Simulation summary

LaFePtB2 (F222)
functional: GGA-PBEsol
remark: doubtful: it relaxed to a cell whose proportions differ from the given one's by over 8%
atomic volume: 14.2 Å3/atom

KRbU₂O₆ (Fm3̄m)
functional: PBEsol+U
atomic volume: 16.1 Å3/atom

Sc2Mn3Cd4 (Fmmm)
functional: r2SCAN meta-GGA
atomic volume: 19.5 Å3/atom

Ru4CoNi3 (Imm2)
functional: GGA-PBEsol
atomic volume: 12.0 Å3/atom